Simulation summary

At the DD-r2SCANH level, LaBiO4 (I4_1/a) shows a calculated smallest direct gap of 3.338 eV.
According to HSE06, GeSi7C2 (R3m) (at 6 GPa) has a calculated band gap of 0.00 eV.
At the HSE03+SOC level, AgLaY (Cmcm) shows a density of states within about 0.2 eV of the Fermi level of 0.930 states/eV per atom.
According to Stillinger-Weber (force field), ZnHgS2 (Pmn2_1) has a bulk modulus of 82 GPa.